DFT results

Compound & Space group & Case & Functional & Remark & Result \\
\hline
CoSi2 & Fm-3m & cleavage fracture on a (111) plane decorated with B_Si substitutional defects, fluorite-type structure, 2.05 B per nm² or 1 per 4 primitive cells of the plane, neutral cell, cut between atomic planes 1.53 Å apart, with Si outermost on both sides & r2SCAN+rVV10 on r2SCAN geometries & not checked against measurements & change in the work of rigid separation from the pure host value, per boron atom 0.62 eV; ideal cleavage strength (rigid separation, estimated at the opening where the r2SCAN stress peaks) 32.2 GPa; relative change in peak traction compared with the pure crystal, estimated at the r2SCAN peak opening 1.3 % \\
Co & P6_3/mmc & brittle cleavage on a (0001) plane containing an interstitial boron layer, 4.78 B per nm² or 1 per 4 primitive cells of the plane, neutral cell, cut between atomic planes 1.98 Å apart & DFT (PBEsol) & not checked against measurements & change in the work of rigid separation from the pure host value, per boron atom 0.29 eV; peak tensile stress in unrelaxed cleavage 37.9 GPa; relative change in maximum cleavage stress compared with the pristine crystal 4.5 % \\